tetragonal Co8 In5 Ir2 Ti5 (space group I4/m)
functional: DFT-r2SCAN
maximum local moment m_max: 1.42 Bohr magnetons
magnetization: 0.00 T
magnitude of the spin polarisation P at the Fermi energy: 0.00 %

Y5B (space group Cmcm)
functional: DFT-r2SCAN
maximum local moment m_max: 0.05 Bohr magnetons
magnetization: 0.00 T
magnitude of the spin polarisation P at the Fermi energy: 0.00 %
energy gain of the FM state over the most stable alternative spin configuration: -32 meV per magnetic atom

triclinic Cu1 Mg1 O6 V2 (space group P-1)
functional: r2SCAN+U
remark: the magnetic order is undecided
maximum local moment m_max: 0.79 Bohr magnetons
magnetization: 0.11 T
energy gain of the FM state over the most stable alternative spin configuration: 0.0 meV per magnetic atom

orthorhombic Ag3 Cu1 Ni1 (space group Pbcm)
functional: DFT-r2SCAN
remark: the magnetic order is undecided
maximum local moment m_max: 0.79 Bohr magnetons
magnetization: 0.10 T
magnitude of the spin polarisation P at the Fermi energy: 43 %
energy gain of the FM state over the most stable alternative spin configuration: 1 meV per magnetic atom

Zr3Ti2Mn3 (space group R3m)
functional: DFT-r2SCAN
maximum local moment m_max: 3.03 Bohr magnetons
magnetization: 0.07 T
magnitude of the spin polarisation P at the Fermi energy: 8 %

tetragonal Ge1 Ni1 O6 W1 (space group P-421m)
functional: r2SCAN+U
remark: the magnetic order is undecided
maximum local moment m_max: 1.66 Bohr magnetons
magnetization: 0.25 T
energy gain of the FM state over the most stable alternative spin configuration: 0.0 meV per magnetic atom

cubic B1 Mn3 Si1 (space group Pm-3m)
functional: DFT-r2SCAN
maximum local moment m_max: 3.00 Bohr magnetons
magnetization: 1.75 T
magnitude of the spin polarisation P at the Fermi energy: 13 %
energy gain of the FM state over the most stable alternative spin configuration: 51.7 meV per magnetic atom

Mn4Ni3Ga (space group P4/mmm)
functional: DFT-r2SCAN
maximum local moment m_max: 3.74 Bohr magnetons
magnetization: 2.00 T
magnitude of the spin polarisation P at the Fermi energy: 46 %
energy gain of the FM state over the most stable alternative spin configuration: 66 meV per magnetic atom

Zr3FeC (space group Cmcm)
functional: DFT-r2SCAN
maximum local moment m_max: 2.56 Bohr magnetons
magnetization: 0.00 T
magnitude of the spin polarisation P at the Fermi energy: 0.00 %
energy gain of the FM state over the most stable alternative spin configuration: -80 meV per magnetic atom

orthorhombic Ca2 Fe2 N5 Ta1 (space group Pbam)
functional: DFT-r2SCAN
maximum local moment m_max: 3.11 Bohr magnetons
magnetization: 0.00 T
energy gain of the FM state over the most stable alternative spin configuration: -564 meV per magnetic atom

monoclinic Fe14O21·2H2O (space group C2)
functional: r2SCAN+U+rVV10
maximum local moment m_max: 3.94 Bohr magnetons
magnetization: 0.00 T
energy gain of the FM state over the most stable alternative spin configuration: -255 meV per magnetic atom

monoclinic Cr1 Ga2 O5 (space group C2/m)
functional: r2SCAN+U
remark: the magnetic order is undecided
maximum local moment m_max: 1.96 Bohr magnetons
magnetization: 0.29 T
magnitude of the spin polarisation P at the Fermi energy: 100 %
energy gain of the FM state over the most stable alternative spin configuration: 0.0 meV per magnetic atom